Q: What does PBEsol give for Fe3Co2Mn intermetallic [P-3m1, #164]?
A: The energy of formation is 0.06 eV/atom.

Task: estimate the PBEsol result for Y2Zn2In [P4/mbm].
Answer: energy of formation -0.47 eV/atom

Task: estimate the SevenNet-0 (machine-learned potential) result for Ti3Cu2NiGa2Al [Amm2].
Answer: volume 14.4 Å³/atom

Task: estimate the r2SCAN result for ScTaMoIr intermetallic [F-43m, #216] (keeping the TiTaMoIr lattice).
Answer: density of states within about 0.2 eV of the Fermi level 0.905 states/eV per atom, mean Fermi velocity 3.479 10⁵ m/s, shear modulus (Hill average) 107.8 GPa, Young's modulus (Hill average) 283.7 GPa, elastic constant C11 428.2 GPa and elastic constant C12 169.9 GPa

Q: What does optB88-vdW give for C6H6BIO2 [P-1] (at 1 GPa)?
A: The calculated band gap is 3.19 eV.

Task: estimate the PET-OMAD-S (machine-learned potential) result for ordered Sn0.5Ge2.5N4 [F-43m, #216] (keeping the SnSi5N8 lattice).
Answer: shear modulus (Hill average) 163.8 GPa, Young's modulus (Hill average) 433.4 GPa, elastic constant C11 539.2 GPa, elastic constant C12 343.4 GPa, elastic constant C44 231.3 GPa and Poisson's ratio (Hill average) 0.323

Q: What does HSE06 give for In2Al4As5Sb [P3m1, #156] (at p = 4 GPa)?
A: The lattice constant a is 4.094 Å, the lattice constant c is 20.11 Å, the density is 4.744 g/cm³, the mean distance to the nearest neighbour is 2.464 Å, the shortest distance from Al to its first shell of neighbours is 2.406 Å and the longest distance from Al to its first shell of neighbours is 2.562 Å.

Task: estimate the r2SCAN result for MgCd3S2Se2 [R3m, #160].
Answer: lowest optical phonon at the zone centre (negative if imaginary) 28.77 cm⁻¹